DFT results

compound & space group & system & theory & remark & result \\
\hline
W$_{2}$Mo$_{2}$Se$_{3}$STe$_{4}$ & - & 2D sheet, in-plane ε$_{xx}$ = ε$_{yy}$ = +0.5% & PBE & - & energy relative to the unstrained cell 0.550 meV/atom; mean in-plane stress, positive in tension 0.593 N/m \\
WMoAl$_{10}$ & P312 & uniaxial [11$\bar{2}$0] strain of +2%, laterally clamped & EAM (force field) & - & energy relative to the unstrained cell 1.948 meV/atom; uniaxial stress, positive in tension 1.650 GPa \\
AuInSn & Cm & +1% biaxial strain parallel to (001) & MACE-MPA-0 (machine-learned potential) & - & energy relative to the unstrained cell 1.162 meV/atom; mean in-plane stress, positive in tension 0.723 GPa \\
SrCaPbTiO$_{6}$ & I$\bar{4}$ & -0.75% biaxial strain parallel to (001) & r²SCAN & - & energy relative to the unstrained cell 1.193 meV/atom; mean in-plane stress, positive in tension -2.010 GPa \\
KLaSn$_{2}$O$_{6}$ & P4/mmm & (001) in-plane biaxial strain of +2.4%, no out-of-plane cell relaxation & PET-OMat-S (machine-learned potential) & - & energy relative to the unstrained cell 15.33 meV/atom; mean in-plane stress, positive in tension 6.902 GPa \\
Pt$_{2}$GeSi & Pmc2$_{1}$ & +2% biaxial strain parallel to (001) & MACE-MPA-0 (machine-learned potential) & - & energy relative to the unstrained cell 8.172 meV/atom; mean in-plane stress, positive in tension 3.993 GPa \\
Ti$_{2}$HfO$_{5}$ & Cm & +1.2% biaxial strain parallel to (001) & PBE & doubtful: it includes the strain energy of another functional's geometry & energy relative to the unstrained cell -3.380 meV/atom \\
tetragonal zirconium oxide & - & -1.2% biaxial strain parallel to (001) & PBE & - & energy relative to the unstrained cell 5.788 meV/atom; mean in-plane stress, positive in tension -6.618 GPa \\
Mo$_{2}$S$_{3}$Se & P3m1 & +3% [1$\bar{1}$00] uniaxial strain & PBE+D3(BJ) & - & energy relative to the unstrained cell 9.728 meV/atom; uniaxial stress, positive in tension 5.690 GPa \\
YBiIn2O6 & P-3m1 & +4.5% biaxial strain in the (0001) plane, other dimensions held & PBEsol & doubtful & energy relative to the unstrained cell 54.47 meV/atom \\
Al$_{2}$SeS & Pmn2$_{1}$ & -1.6% [100] uniaxial strain & PET-OMat-S (machine-learned potential) & - & energy relative to the unstrained cell 1.732 meV/atom; uniaxial stress, positive in tension -1.354 GPa \\
silicon dioxide & Imma & (100) in-plane biaxial strain of +1.6%, no out-of-plane cell relaxation & Tersoff (force field) & - & energy relative to the unstrained cell 5.693 meV/atom; mean in-plane stress, positive in tension 2.837 GPa \\
KCaCO$_{3}$F & P$\bar{6}$m2 & -1.2% biaxial strain parallel to (0001) & PET-OMat-S (machine-learned potential) & - & energy relative to the unstrained cell 1.561 meV/atom; mean in-plane stress, positive in tension -1.448 GPa \\
L12 FeNi$_{3}$ & Pm$\bar{3}$m & +1.5% [001] uniaxial strain & EAM (force field) & - & energy relative to the unstrained cell 1.722 meV/atom; uniaxial stress, positive in tension 3.594 GPa \\
NbW$_{3}$S$_{2}$Se$_{6}$ & Cm & -0.8% biaxial strain parallel to (001) & PBE+D3(BJ) & - & energy relative to the unstrained cell 1.137 meV/atom; mean in-plane stress, positive in tension -1.145 GPa \\
Ti$_{3}$Fe$_{5}$ & Im$\bar{3}$m & -3% biaxial strain parallel to (001) & PBEsol & doubtful & energy relative to the unstrained cell 27.87 meV/atom \\
cubic cadmium(II) fluoride & - & -2% biaxial strain parallel to (111) & PET-OMat-S (machine-learned potential) & - & energy relative to the unstrained cell 2.652 meV/atom; mean in-plane stress, positive in tension -1.638 GPa \\
GeSi$_{2}$ & P3m1 & -2% [0001] uniaxial strain & Tersoff (force field) & - & energy relative to the unstrained cell 4.374 meV/atom; uniaxial stress, positive in tension -3.359 GPa \\
Cu2AsBr & P3m1 & +3% uniaxial strain along [11-20], other dimensions held & SevenNet-0 (machine-learned potential) & - & energy relative to the unstrained cell 2.590 meV/atom; uniaxial stress, positive in tension 1.307 GPa \\
SnGeBi4Te8 & - & sheet, +2% uniaxial strain along a shortest lattice vector & PET-OMAD-S (machine-learned potential) & - & energy relative to the unstrained cell 1.608 meV/atom; uniaxial stress, positive in tension 1.096 N/m \\
LiBaAs & P$\bar{6}$m2 & -2.4% biaxial strain parallel to (0001) & r²SCAN & - & energy relative to the unstrained cell 10.82 meV/atom; mean in-plane stress, positive in tension -2.521 GPa \\
Ga$_{5}$AlN$_{6}$ & P3m1 & +1.6% biaxial strain parallel to (0001) & GFN1-xTB (tight binding) & - & energy relative to the unstrained cell 4.261 meV/atom; mean in-plane stress, positive in tension 3.212 GPa \\
Na$_{2}$H$_{2}$OTe & Pm & uniaxial [010] strain of -3%, laterally clamped & PBEsol & - & energy relative to the unstrained cell 2.650 meV/atom; uniaxial stress, positive in tension -1.492 GPa \\
magnesium iodide & R$\bar{3}$m & +1.5% biaxial strain parallel to (0001) & r2SCAN+rVV10 & - & energy relative to the unstrained cell 2.782 meV/atom; mean in-plane stress, positive in tension 0.866 GPa \\
4H-ZnSe & P63mc & +2.4% biaxial strain in the (0001) plane & Stillinger-Weber (force field) & - & energy relative to the unstrained cell 9.706 meV/atom; mean in-plane stress, positive in tension 2.914 GPa \\
potassium hexahydridoplatinate & Fm$\bar{3}$m & (110) in-plane biaxial strain of +2.4%, no out-of-plane cell relaxation & PBE & - & energy relative to the unstrained cell 0.552 meV/atom; mean in-plane stress, positive in tension 0.861 GPa \\
Al$_{2}$PAs & R3m & (0001) in-plane biaxial strain of +4.5%, no out-of-plane cell relaxation & r²SCAN & - & energy relative to the unstrained cell 51.05 meV/atom; mean in-plane stress, positive in tension 7.646 GPa \\
HZO & Pmmn & +0.8% [001] uniaxial strain & PET-OMat-S (machine-learned potential) & - & energy relative to the unstrained cell 0.579 meV/atom; uniaxial stress, positive in tension 1.974 GPa \\
Nb3MoCo12 & P4/mmm & +2% biaxial strain in the (001) plane, other dimensions held & PBE & doubtful & energy relative to the unstrained cell 14.77 meV/atom \\
CaCu5-type GdCo$_{5}$ & - & uniaxial [0001] strain of -4.5%, laterally clamped & SevenNet-0 (machine-learned potential) & - & energy relative to the unstrained cell 23.59 meV/atom; uniaxial stress, positive in tension -12.50 GPa \\
PbSiP2 & R3m & +1.6% biaxial strain in the (0001) plane, other dimensions held & optB88-vdW & - & energy relative to the unstrained cell 4.935 meV/atom; mean in-plane stress, positive in tension 1.740 GPa \\
Cd2TiGeO6 & R3 & +1% biaxial strain in the (0001) plane & SevenNet-0 (machine-learned potential) & - & energy relative to the unstrained cell 2.293 meV/atom; mean in-plane stress, positive in tension 3.025 GPa \\